CC(O)O* → CO2* + C* on O-precovered Ru(10-15) (14.8 O/nm²), 1.35 nm² cell by rev-vdW-DF2 (remark: this method missed its lab check on clean surfaces' barriers; the layer rearranges into a higher form than its reference, and a lower one may exist; the search may have missed a lower arrangement of the layer) → activation energy from the adsorbed reactant 0.62 eV
bcc Nb, V_Nb-mediated Sn_Nb diffusion, path: the lowest for long-range travel by r2SCAN (remark: an unconfirmed saddle) → migration energy barrier 0.71 eV